DFT results

crystal & symmetry & method & result \\
\hline
double perovskite LiLa$_{2}$IrO$_{6}$ & - & HSE06 & calculated lowest direct bandgap 1.61 eV \\
TaCrIr$_{2}$ & I4/mmm, #139 & r2SCAN & volume-normalized absorption cross section of a small nanosphere in water (400–700 nm) 8.7 μm²/μm³; volume-normalized absorption cross section of a small nanosphere in water (700–1350 nm) 3.8 μm²/μm³ \\